First-principles data

When F on C's site next to Si on C's site in 4H-SiC (P63mc) (in its lowest form at each charge) is calculated with r2SCAN meta-GGA (remark: not checked against measurements), the lowest principal value of the force dipole tensor at defect charge q = +3, Fermi level at the top of the valence band (positive when it dilates the crystal) is 23.8 eV, the intermediate principal value of the elastic dipole tensor (positive = expansive) for charge state +3, Fermi level at the VBM is 27.2 eV and the highest elastic dipole principal value for the defect with charge +3, Fermi level at the top of the valence band (expansion positive) is 38.6 eV.

We ran DD-r²SCAN on Cr incorporated on the Ge sublattice in tetragonal GeO2 (in its lowest form at each charge) (remark: the supercell may bias an open shell's anisotropy; not checked against measurements) and found that its lowest principal value of the force dipole tensor at defect charge q = -1, Fermi level at the top of the valence band (positive when it dilates the crystal) is 3.1 eV, its intermediate principal value of the elastic dipole tensor (positive = expansive) for charge state -1, Fermi level at the VBM is 8.0 eV and its highest elastic dipole principal value for the defect with charge -1, Fermi level at the top of the valence band (expansion positive) is 8.1 eV.

When Ag on Ga's site in CuAu-I ordered InGaAs2 (P-4m2) (an ordered alloy, in its lowest form at each charge) is calculated with r2SCAN meta-GGA (remark: not checked against measurements), the lowest principal value of the force dipole tensor at defect charge q = -2, Fermi level at the top of the valence band (positive when it dilates the crystal) is 1.7 eV, the intermediate principal value of the elastic dipole tensor (positive = expansive) for charge state -2, Fermi level at the VBM is 1.7 eV and the highest elastic dipole principal value for the defect with charge -2, Fermi level at the top of the valence band (expansion positive) is 5.4 eV.

When a defect pair of In incorporated on the Hf sublattice and N incorporated on the O sublattice in monoclinic HfO2 (in its lowest form at each charge) is calculated with HSE06 hybrid DFT (remark: the supercell may bias an open shell's anisotropy; not checked against measurements), the lowest principal value of the force dipole tensor at defect charge q = +1, Fermi level at the top of the valence band (positive when it dilates the crystal) is 2.9 eV, the intermediate principal value of the elastic dipole tensor (positive = expansive) for charge state +1, Fermi level at the VBM is 6.7 eV and the highest elastic dipole principal value for the defect with charge +1, Fermi level at the top of the valence band (expansion positive) is 12.3 eV.

We ran DFT (PBEsol) on C in an interstitial position in bixbyite Sc2O3 (in the lowest form on its migration path) (remark: a rival form or path lies close; not checked against measurements) and found that its lowest principal value of the force dipole tensor at defect charge q = -2, Fermi level at the top of the valence band (positive when it dilates the crystal) is 7.3 eV, its intermediate principal value of the elastic dipole tensor (positive = expansive) for charge state -2, Fermi level at the VBM is 9.1 eV and its highest elastic dipole principal value for the defect with charge -2, Fermi level at the top of the valence band (expansion positive) is 20.9 eV.

We ran HSE06 hybrid DFT on a defect pair of a substitutional S atom and a substitutional S atom in diamond cubic Si (in its lowest form at each charge) and found that its minimum principal component of the elastic dipole tensor for q = 0 (positive = expansive) is -3.8 eV, its intermediate eigenvalue of the elastic dipole tensor in charge state 0 (positive for lattice expansion) is -3.8 eV and its maximum eigenvalue of the elastic dipole tensor Pij for q = 0 (positive = expansive) is 3.7 eV.

We ran DD-r²SCAN on a defect pair of a substitutional P atom and a substitutional S atom in diamond-cubic Ge (in its lowest form at each charge) and found that its lowest principal value of the force dipole tensor at defect charge q = +1, Fermi level at the top of the valence band (positive when it dilates the crystal) is -5.4 eV, its intermediate principal value of the elastic dipole tensor (positive = expansive) for charge state +1, Fermi level at the VBM is -5.4 eV and its highest elastic dipole principal value for the defect with charge +1, Fermi level at the top of the valence band (expansion positive) is 12.6 eV.

We ran DD-r²SCAN on a defect pair of Si incorporated on the Al sublattice and Zr incorporated on the Al sublattice in wurtzite AlN (in its lowest form at each charge) (remark: not checked against measurements) and found that its minimum principal component of the elastic dipole tensor for q = 0 (positive = expansive) is 4.2 eV, its intermediate eigenvalue of the elastic dipole tensor in charge state 0 (positive for lattice expansion) is 11.3 eV and its maximum eigenvalue of the elastic dipole tensor Pij for q = 0 (positive = expansive) is 15.6 eV.

When vanadium incorporated on the Hf sublattice in zircon-type HfSiO4 (in its lowest form at each charge) is calculated with HSE06 hybrid DFT (remark: the supercell may bias an open shell's anisotropy; not checked against measurements), the lowest principal value of the force dipole tensor at defect charge q = -2, Fermi level at the top of the valence band (positive when it dilates the crystal) is 5.9 eV, the intermediate principal value of the elastic dipole tensor (positive = expansive) for charge state -2, Fermi level at the VBM is 7.0 eV and the highest elastic dipole principal value for the defect with charge -2, Fermi level at the top of the valence band (expansion positive) is 13.9 eV.

When a defect pair of Hf incorporated on the Si sublattice and Hf incorporated on the Si sublattice in β-Si3N4 (in its lowest form at each charge) is calculated with r2SCAN meta-GGA (remark: not checked against measurements), the lowest principal value of the force dipole tensor at defect charge q = -2, Fermi level at the top of the valence band (positive when it dilates the crystal) is 26.6 eV, the intermediate principal value of the elastic dipole tensor (positive = expansive) for charge state -2, Fermi level at the VBM is 40.1 eV and the highest elastic dipole principal value for the defect with charge -2, Fermi level at the top of the valence band (expansion positive) is 50.3 eV.

We ran r2SCAN meta-GGA on a defect pair of Ge incorporated on the Al sublattice and Zr incorporated on the Al sublattice in α-Al2O3 (R-3c) (in its lowest form at each charge) (remark: not checked against measurements) and found that its lowest principal value of the force dipole tensor at defect charge q = -2, Fermi level at the top of the valence band (positive when it dilates the crystal) is 16.4 eV, its intermediate principal value of the elastic dipole tensor (positive = expansive) for charge state -2, Fermi level at the VBM is 62.3 eV and its highest elastic dipole principal value for the defect with charge -2, Fermi level at the top of the valence band (expansion positive) is 62.3 eV.

We ran RPBE on a defect pair of a substitutional Mo atom and a lattice vacancy in Ni (Fm-3m) (in the lowest form on its migration path) (remark: a rival form or path lies close; this method missed its lab check) and found that its minimum principal component of the elastic dipole tensor (positive = expansive) is 0.5 eV, its intermediate principal elastic dipole component (sign convention: positive = expansive) is 0.5 eV and its maximum eigenvalue of the elastic dipole tensor Pij (positive = expansive) is 0.6 eV.

We ran DD-r²SCAN on Ga incorporated on the In sublattice in bixbyite In2O3 (Ia-3) (in its lowest form at each charge) (remark: the supercell may bias an open shell's anisotropy; not checked against measurements) and found that its lowest principal value of the force dipole tensor at defect charge q = +1, Fermi level at the top of the valence band (positive when it dilates the crystal) is -8.8 eV, its intermediate principal value of the elastic dipole tensor (positive = expansive) for charge state +1, Fermi level at the VBM is -7.2 eV and its highest elastic dipole principal value for the defect with charge +1, Fermi level at the top of the valence band (expansion positive) is -4.7 eV.

We ran DD-r²SCAN on Al on Y's site next to a vacancy of O in cubic Y2O3 (Ia-3) (in its lowest form at each charge) (remark: the supercell may bias an open shell's anisotropy; not checked against measurements) and found that its lowest principal value of the force dipole tensor at defect charge q = +1, Fermi level at the top of the valence band (positive when it dilates the crystal) is -16.7 eV, its intermediate principal value of the elastic dipole tensor (positive = expansive) for charge state +1, Fermi level at the VBM is -14.6 eV and its highest elastic dipole principal value for the defect with charge +1, Fermi level at the top of the valence band (expansion positive) is -11.1 eV.

When S on O's site next to interstitial Na in α-quartz SiO2 (P3221) (in its lowest form at each charge) is calculated with DD-r²SCAN (remark: depends on the cell's size; not checked against measurements), the lowest principal value of the force dipole tensor at defect charge q = -1, Fermi level at the top of the valence band (positive when it dilates the crystal) is 4.0 eV, the intermediate principal value of the elastic dipole tensor (positive = expansive) for charge state -1, Fermi level at the VBM is 8.8 eV and the highest elastic dipole principal value for the defect with charge -1, Fermi level at the top of the valence band (expansion positive) is 17.2 eV.

We ran HSEsol on B on Ga's site next to Cd on Ga's site in wurtzite GaN (P63mc) (in its lowest form at each charge) (remark: not checked against measurements) and found that its lowest principal value of the force dipole tensor at defect charge q = -1, Fermi level at the top of the valence band (positive when it dilates the crystal) is -8.9 eV, its intermediate principal value of the elastic dipole tensor (positive = expansive) for charge state -1, Fermi level at the VBM is -5.4 eV and its highest elastic dipole principal value for the defect with charge -1, Fermi level at the top of the valence band (expansion positive) is -5.2 eV.

We ran r2SCAN meta-GGA on Sc on Zr's site next to Ta on Zr's site in monoclinic ZrO2 (P21/c) (in its lowest form at each charge) (remark: not checked against measurements) and found that its minimum principal component of the elastic dipole tensor for q = 0 (positive = expansive) is -8.4 eV, its intermediate eigenvalue of the elastic dipole tensor in charge state 0 (positive for lattice expansion) is -5.9 eV and its maximum eigenvalue of the elastic dipole tensor Pij for q = 0 (positive = expansive) is -4.2 eV.

When Pt in an interstitial position in hexagonal La2O3 (P-3m1) (in the lowest form on its migration path) is calculated with r2SCAN meta-GGA (remark: a rival form or path lies close; not checked against measurements), the lowest principal value of the force dipole tensor at defect charge q = +2, Fermi level at the top of the valence band (positive when it dilates the crystal) is 11.1 eV, the intermediate principal value of the elastic dipole tensor (positive = expansive) for charge state +2, Fermi level at the VBM is 11.9 eV and the highest elastic dipole principal value for the defect with charge +2, Fermi level at the top of the valence band (expansion positive) is 25.5 eV.

When Pb incorporated on the Zn sublattice in wurtzite ZnO (P6_3mc) (in its lowest form at each charge) is calculated with HSE06 hybrid DFT (remark: not checked against measurements), the minimum principal component of the elastic dipole tensor for q = 0 (positive = expansive) is 12.3 eV, the intermediate eigenvalue of the elastic dipole tensor in charge state 0 (positive for lattice expansion) is 12.3 eV and the maximum eigenvalue of the elastic dipole tensor Pij for q = 0 (positive = expansive) is 13.1 eV.

When a defect pair of Si incorporated on the Al sublattice and a missing La atom in rhombohedral AlLaO3 (R-3c) (in its lowest form at each charge) is calculated with DD-r²SCAN (remark: rough, as the host's stress is far from linear; the supercell may bias an open shell's anisotropy; not checked against measurements), the lowest principal value of the force dipole tensor at defect charge q = -1, Fermi level at the top of the valence band (positive when it dilates the crystal) is -12.0 eV, the intermediate principal value of the elastic dipole tensor (positive = expansive) for charge state -1, Fermi level at the VBM is -6.5 eV and the highest elastic dipole principal value for the defect with charge -1, Fermi level at the top of the valence band (expansion positive) is -4.6 eV.

When a defect pair of Sr incorporated on the Hf sublattice and Ta incorporated on the Hf sublattice in ordered Hf0.5Zr0.5O2 (Pc) (an ordered alloy, in its lowest form at each charge) is calculated with HSE06 hybrid DFT (remark: not checked against measurements), the lowest principal value of the force dipole tensor at defect charge q = -1, Fermi level at the top of the valence band (positive when it dilates the crystal) is 10.5 eV, the intermediate principal value of the elastic dipole tensor (positive = expansive) for charge state -1, Fermi level at the VBM is 13.6 eV and the highest elastic dipole principal value for the defect with charge -1, Fermi level at the top of the valence band (expansion positive) is 19.5 eV.

We ran HSEsol on Be on B's site next to a vacancy of B in cubic BAs (F-43m) (in its lowest form at each charge) (remark: the spin is unsure; the pair may not be bound; not checked against measurements) and found that its lowest principal value of the force dipole tensor at defect charge q = -2, Fermi level at the top of the valence band (positive when it dilates the crystal) is -16.8 eV, its intermediate principal value of the elastic dipole tensor (positive = expansive) for charge state -2, Fermi level at the VBM is 9.5 eV and its highest elastic dipole principal value for the defect with charge -2, Fermi level at the top of the valence band (expansion positive) is 10.4 eV.

When Sn in an interstitial position in fluorite CaF2 (in the lowest form on its migration path) is calculated with HSE06 hybrid DFT (remark: depends on the cell's size; a rival form or path lies close; not checked against measurements), the lowest principal value of the force dipole tensor at defect charge q = +2, Fermi level at the top of the valence band (positive when it dilates the crystal) is 15.4 eV, the intermediate principal value of the elastic dipole tensor (positive = expansive) for charge state +2, Fermi level at the VBM is 15.4 eV and the highest elastic dipole principal value for the defect with charge +2, Fermi level at the top of the valence band (expansion positive) is 17.6 eV.

We ran HSE06 hybrid DFT on Ga on Mg's site next to a vacancy of Mg in MgO (Fm-3m) (in its lowest form at each charge) (remark: not checked against measurements) and found that its lowest principal value of the force dipole tensor at defect charge q = -1, Fermi level at the top of the valence band (positive when it dilates the crystal) is -0.5 eV, its intermediate principal value of the elastic dipole tensor (positive = expansive) for charge state -1, Fermi level at the VBM is 1.1 eV and its highest elastic dipole principal value for the defect with charge -1, Fermi level at the top of the valence band (expansion positive) is 1.3 eV.